## VSi2 (vanadium silicide) in No. 180, nickel dopant on a silicon site (Ni_Si)
RPBE results
remark: not checked against measurements
relative formation energy of Ni (most stable site = 0) under extreme V-rich conditions, at which a native defect forms at no energy cost: 0.00 eV
relative formation energy of Ni (most stable site = 0) under extreme Si-rich conditions, at which a native defect forms at no energy cost: 3.00 eV
formation energy relative to the most stable Ni site, at the midpoint of the chemical potential range: 0.57 eV

## CoSi (cobalt silicide) in No. 198, nickel dopant on a silicon site (Ni_Si)
RPBE results
remark: not checked against measurements; it's magnetic in only some functionals
relative formation energy of Ni (most stable site = 0) under extreme Co-rich conditions, at which a native defect forms at no energy cost: 0.00 eV
relative formation energy of Ni (most stable site = 0) under extreme Si-rich conditions, at which a native defect forms at no energy cost: 3.08 eV
formation energy relative to the most stable Ni site, at the midpoint of the chemical potential range: 1.35 eV

## Al3Ti intermetallic in No. 139, nickel dopant on an aluminum site (Ni_Al), 4d Wyckoff site of Al, TiAl3 structure type, Pearson symbol tI8
r2SCAN meta-GGA results
remark: not checked against measurements
relative formation energy of Ni (most stable site = 0) under extreme Al-rich conditions, at which a native defect forms at no energy cost: 1.57 eV
relative formation energy of Ni (most stable site = 0) under extreme Ti-rich conditions, at which a native defect forms at no energy cost: 0.00 eV
formation energy relative to the most stable Ni site, at the midpoint of the chemical potential range: 0.25 eV

## WSi2 (tungsten silicide) in No. 139, nickel dopant on a tungsten site (Ni_W)
RPBE results
remark: not checked against measurements
relative formation energy of Ni (most stable site = 0) under extreme W-rich conditions, at which a native defect forms at no energy cost: 4.23 eV
relative formation energy of Ni (most stable site = 0) under extreme Si-rich conditions, at which a native defect forms at no energy cost: 0.00 eV
formation energy relative to the most stable Ni site, at the midpoint of the chemical potential range: 0.59 eV

## RuSi (ruthenium silicide) in No. 221, nickel dopant on a silicon site (Ni_Si)
RPBE results
remark: not checked against measurements; it's magnetic in only some functionals
relative formation energy of Ni (most stable site = 0) under extreme Ru-rich conditions, at which a native defect forms at no energy cost: 0.00 eV
relative formation energy of Ni (most stable site = 0) under extreme Si-rich conditions, at which a native defect forms at no energy cost: 2.20 eV
formation energy relative to the most stable Ni site, at the midpoint of the chemical potential range: 0.96 eV

## NbSi2 (niobium silicide) in No. 180, nickel dopant on a silicon site (Ni_Si)
RPBE results
remark: not checked against measurements
relative formation energy of Ni (most stable site = 0) under extreme Nb-rich conditions, at which a native defect forms at no energy cost: 0.00 eV
relative formation energy of Ni (most stable site = 0) under extreme Si-rich conditions, at which a native defect forms at no energy cost: 2.94 eV
formation energy relative to the most stable Ni site, at the midpoint of the chemical potential range: 0.00 eV

## TaSi2 (tantalum silicide) in No. 180, nickel dopant on a silicon site (Ni_Si)
RPBE results
remark: not checked against measurements
relative formation energy of Ni (most stable site = 0) under extreme Ta-rich conditions, at which a native defect forms at no energy cost: 0.00 eV
relative formation energy of Ni (most stable site = 0) under extreme Si-rich conditions, at which a native defect forms at no energy cost: 2.02 eV
formation energy relative to the most stable Ni site, at the midpoint of the chemical potential range: 0.00 eV

## ZrSi2 (zirconium silicide) in No. 63, off-center Ni on the Zr site
RPBE results
remark: not checked against measurements
relative formation energy of Ni (most stable site = 0) under extreme Zr-rich conditions, at which a native defect forms at no energy cost: 3.25 eV
relative formation energy of Ni (most stable site = 0) under extreme Si-rich conditions, at which a native defect forms at no energy cost: 0.00 eV
formation energy relative to the most stable Ni site, at the midpoint of the chemical potential range: 1.03 eV

## Al3Zr intermetallic in No. 139, nickel dopant on an aluminum site (Ni_Al), D0_23-ordered, aluminum site at Wyckoff 4e
RPBE results
remark: not checked against measurements
relative formation energy of Ni (most stable site = 0) under extreme Al-rich conditions, at which a native defect forms at no energy cost: 1.13 eV
relative formation energy of Ni (most stable site = 0) under extreme Zr-rich conditions, at which a native defect forms at no energy cost: 0.37 eV
formation energy relative to the most stable Ni site, at the midpoint of the chemical potential range: 0.37 eV

## CuAl intermetallic in No. 12, nickel dopant on a copper site (Ni_Cu), 2a sublattice of Cu, cell setting with β = 125°
DFT (PBEsol) results
remark: not checked against measurements
relative formation energy of Ni (most stable site = 0) under extreme Cu-rich conditions, at which a native defect forms at no energy cost: 0.13 eV
relative formation energy of Ni (most stable site = 0) under extreme Al-rich conditions, at which a native defect forms at no energy cost: 0.13 eV
formation energy relative to the most stable Ni site, at the midpoint of the chemical potential range: 0.13 eV